Calculated properties

Formula, Symmetry, System, Functional, Calculated largest energy gap near the Fermi level [eV], Calculated electronic gap between occupied and empty levels [eV], Total magnetization of the cell [μ_B], Highest spin magnetic moment among all atomic sites [μ_B]
orthorhombic CsY2F7, Cmmm, "neutral V_F center (site 2 of 3), 40-atom cell", hybrid DFT (HSE06), 5.759, 1.550, 1, 0.051